Calculated properties

When orthorhombic CaCu<sub>2</sub>Be<sub>2</sub>Si (Cmmm, #65) is calculated with PBEsol, the shear modulus is 71 GPa and the elastic modulus (E) is 175 GPa.

We ran r²SCAN on triclinic Be<sub>2</sub>Ga<sub>2</sub>V<sub>6</sub>O<sub>20</sub>·H<sub>2</sub>O (P1, #1) and found that its shear modulus is 14 GPa and its elastic modulus (E) is 30 GPa.

When hexagonal Ag<sub>6</sub>GaGe (P-6m2, #187) is calculated with r²SCAN, the shear modulus is 21 GPa and the elastic modulus (E) is 59 GPa.

When TaNiGa (Pnma) is calculated with r²SCAN, the shear modulus is 95 GPa and the elastic modulus (E) is 246 GPa.

When tetragonal KMgSb (P4/nmm, #129) is calculated with r²SCAN, the shear modulus is 16 GPa and the elastic modulus (E) is 40 GPa.

When phi-AgIn<sub>2</sub> is calculated with r²SCAN, the shear modulus is 15 GPa and the elastic modulus (E) is 42 GPa.

When orthorhombic LiNb<sub>2</sub>O<sub>5</sub> (Cmcm, #63) is calculated with r²SCAN, the shear modulus is 50 GPa and the elastic modulus (E) is 134 GPa.

When YVO4 (I41/amd) is calculated with r²SCAN+rVV10, the shear modulus is 53 GPa and the elastic modulus (E) is 142 GPa. Experiment gives YVO4 (I41/amd) a Young's modulus of 133 GPa.